CoAl(110) slab with one Cl atom substituted at the Al site 2.1 Å below its Al/Co-terminated surface; r²SCAN+rVV10 on rescaled rev-vdW-DF2 geometries (remark: the same calculation in rev-vdW-DF2 missed its lab check on pure metals; the slab may have a lower magnetic state); Cl_Al defect formation energy with chemical potentials fixed by gas-phase HCl minus ½ H2 for Cl and the elemental solid for Al: 5.10 eV; segregation energy relative to the equivalent site 4.1 Å below the surface (negative if this site is favored): -1.04 eV